DFT (PBE) predicts that Mn3Ge (P6_3/mmc) has an energy of formation of -0.05 eV per atom.

r2SCAN meta-GGA predicts that ZrNb2TiSi4 (Pmm2) (remark: doubtful: it includes the strain energy of another functional's geometry) has an energy of formation of -0.43 eV per atom.